Simulation summary

## Mg2Cd3S2Se3 [R3m]
r²SCAN results
CBM effective mass: 0.17 m₀

## HgZnSe2 [Pmn21]
r²SCAN results
CBM effective mass: 0.04 m₀

## Sb2S2Se [R3m]
r²SCAN+D3(BJ) results
remark: doubtful: two programs disagree under rev-vdW-DF2
CBM effective mass: 0.26 m₀

## Cs2Cd2SSe2 [C2/m]
mBEEF results
CBM effective mass: 0.30 m₀

## K2MgGeSeS3 [Cm]
vdW-DF2 results
CBM effective mass: 0.78 m₀

## Pb2CdSnS4 [R3m]
r²SCAN results
remark: doubtful
CBM effective mass: 0.29 m₀

## CuSiPS [R3m]
r²SCAN results
CBM effective mass: 0.33 m₀

## Pt2Te2Cl3F [P1]
rVV10 results
CBM effective mass: 0.51 m₀

## GaPTe2Se2 [P1]
LDA+SOC results
CBM effective mass: 0.67 m₀

## Pb3CdSeTe3 [Amm2]
r²SCAN results
remark: doubtful
CBM effective mass: 0.25 m₀

## Ba2CaTe3 [P-3m1]
GGA-PBEsol results
CBM effective mass: 0.35 m₀

## RbK2I3 [P-3m1]
optB88-vdW results
CBM effective mass: 0.32 m₀

## Zn4Se3Te [I-42m]
GGA-PBEsol results
CBM effective mass: 0.09 m₀

## AuAlS2 [R-3m]
MN15-L results
CBM effective mass: 0.33 m₀

## Mg5Se2Te3 [R3m]
GGA-PBEsol results
CBM effective mass: 0.19 m₀

## MgZn3Ge2O8 [R-3m]
WC results
CBM effective mass: 0.24 m₀

## CdGa2S3Se [P1]
r²SCAN+rVV10 results
CBM effective mass: 0.22 m₀

## Ca4AsS2Cl [I4/mmm]
GGA-PBEsol results
remark: doubtful
CBM effective mass: 0.40 m₀

## Ga2AlAsSe2S [Cm]
DFT-LDA results
CBM effective mass: 0.12 m₀

## RbIF6 [R-3m]
DFT-LDA results
remark: doubtful
CBM effective mass: 4.19 m₀

## CsTlCaBrI3 [Imm2]
DFT-LDA results
CBM effective mass: 0.76 m₀

## Ba2AlO3Br [P4/nmm]
GAM results
CBM effective mass: 0.48 m₀

## RbBe2F5 [C2]
r²SCAN+D4 results
CBM effective mass: 0.58 m₀

## BeZn4S4Se [Imm2]
optPBE-vdW results
CBM effective mass: 0.19 m₀